{"compound": "low-density amorphous InGaZnO4 (5.53 g/cm³)", "system": "Zn atom (bonded to 4 O; 3.42 Å from the defect) at an O vacancy holding one H (charge -1; as H on metal; the missing O was bonded to 1 In and 2 Ga; nearest metals Ga at 1.6 Å, In at 2.1 Å, Ga at 2.5 Å, Zn at 3.4 Å and In at 3.5 Å)", "method": "HSE06 on r2SCAN geometries", "remark": "such values missed their lab check; a learned potential made the glass; metals trap two of the electrons, and in HSE06 such forms are almost never as stable as charge +1; includes a lasting rearrangement of the glass", "⁶⁷Zn quadrupole coupling constant (C_Q) [MHz]": 15.0}